Simulation summary

diamond cubic Si (Fd-3m), Au on Si's site next to interstitial H, charge -1, C1 but nearly Cs symmetry, local vibrational mode: the only one, mainly a stretch of Au-H by HSE06 at r2SCAN's lattice => ω_harm (64-site cell, 1 k-point) 1938 cm-1
hydroxylated α-cristobalite SiO2(101) (single silanols, 4.9 OH/nm²), band of the symmetric N-H stretch of NH2 bonded to Mo (one mode per cell) at the reacting site after the step O-MoCl4* + NH3 → O-MoCl3(NH2)* + HCl (earlier: MoCl5 binds at O-H and loses Cl as HCl), cell area 1.6 nm² by r2SCAN+rVV10 (remark: such values missed their lab check in r2SCAN+rVV10; the product may have lower forms) => harmonic vibrational frequency 3437 cm-1, fundamental frequency in the Morse oscillator model 3277 cm-1, harmonic frequency with H replaced by D 2482 cm-1